Simulation summary

crystal & case & functional & result \\
\hline
second intermediate in the aqueous cleavage of the Sn-O bond of Sn(OH)3-OZn(OH)(H2O)2 (a cluster model of an oxide of In, Ga, Zn or Sn, such as IGZO or ITO) by HF & 3 further explicit waters, etchant at 1 mol/L, a path on which the metal first binds the new group; at this point: with the bond whole and a new group other than water on the metal & B3LYP-D4/C-PCM & Sn–O distance to the leaving group 2.404 Å; Sn-F bond length (entering group) 2.016 Å; angle between the newly formed bond and the leaving-group bond 179 deg \\
first transition state in the aqueous cleavage of the Sn-O bond of Sn(OH)3-OZn(OH)(H2O)2 (a cluster model of an oxide of In, Ga, Zn or Sn, such as IGZO or ITO) by HF2⁻ & 3 further explicit waters, etchant at 1 mol/L, a path on which the metal first binds the new group; at this point: Sn-F forms & B3LYP-D4/C-PCM & Sn–O distance to the leaving group 2.113 Å; magnitude of the imaginary frequency ν‡ 101 cm^-1; length of the forming Sn–F bond 2.920 Å; ∠(forming bond, bond to LG) 73 deg \\
third transition state in the aqueous cleavage of the Sn-O bond of Sn(OH)3-OIn(OH)2(H2O) (a cluster model of an oxide of In, Ga, Zn or Sn, such as IGZO or ITO) by H2O2 (keeping its O-O bond) & 3 further explicit waters, etchant at 1 mol/L, a path on which the metal first binds the new group; at this point: Sn-O breaks & B3LYP-D4/C-PCM & Sn–O distance to the leaving group 3.173 Å; magnitude of the imaginary frequency ν‡ 84 cm^-1 \\
gaseous Sn(O2CH) & name: (formato)tin & ωB97X-D3(BJ) & distance from central Sn to ligand O 2.252 Å; angle O-Sn-O 58 deg \\
transition state in the aqueous cleavage of the Sn-O bond of Sn(OH)3-OSn(OH)3 (a cluster model of SnO2) by acid hydrolysis with H3O⁺ & 2 further explicit waters, etchant at 1 mol/L, hydrolysis; at this point: Sn-O breaks & B3LYP-D4/C-PCM & Sn–O distance to the leaving group 2.992 Å; magnitude of the imaginary frequency ν‡ 94 cm^-1 \\
the transition state in the aqueous cleavage of the Sn-O bond of Sn(OH)3-OSn(OH)2CH3 (a cluster model of a tin-oxo resist) by water & 3 further explicit waters, in pure water, hydrolysis; at this point: Sn-O breaks & B3LYP-D4/C-PCM & Sn–O distance to the leaving group 3.135 Å; magnitude of the imaginary frequency ν‡ 83 cm^-1 \\
gaseous Sn(OEt)⁺ & singlet, cation of: ethoxotin & ωB97X-D3(BJ) & r(Sn-O) 1.854 Å \\
gaseous Sn(OAc) & name: (acetato)tin & ωB97X-D3(BJ) & distance from central Sn to ligand O 2.234 Å; angle O-Sn-O 59 deg \\
gaseous Sn(OtBu)3 & name: tris(tert-butoxo)tin & ωB97X-D3(BJ) & distance from central Sn to ligand O 1.972 Å; angle O-Sn-O 106 deg \\
TS3 for Sn–O cleavage by HF in the SnO2 cluster model Sn(OH)3-OSn(OH)3 in aqueous solution & no further explicit waters, etchant at 1 mol/L, a path on which the metal first binds the new group; at this point: Sn-O breaks & B3LYP-D4/C-PCM & Sn–O distance to the leaving group 3.290 Å; magnitude of the imaginary frequency ν‡ 74 cm^-1 \\
second intermediate in the aqueous cleavage of the Sn-O bond of Sn(CH3)(OH)2-OSn(OH)2CH3 (a cluster model of a tin-oxo resist) by two HF & 3 further explicit waters, etchant at 1 mol/L, its parts already together, a path on which the metal first binds the new group; at this point: with the bond whole and a new group other than water on the metal & B3LYP-D4/C-PCM & Sn–O distance to the leaving group 1.991 Å; Sn-F bond length (entering group) 2.074 Å; angle between the newly formed bond and the leaving-group bond 91 deg \\
first intermediate in the aqueous cleavage of the Sn-O bond of Sn(CH3)(OH)2-OSn(OH)2CH3 (a cluster model of a tin-oxo resist) by H2O2 (keeping its O-O bond) & 3 further explicit waters, etchant at 1 mol/L, a path on which the metal first binds the new group; at this point: with the bond whole and a new group other than water on the metal & B3LYP-D4/C-PCM & Sn–O distance to the leaving group 2.004 Å \\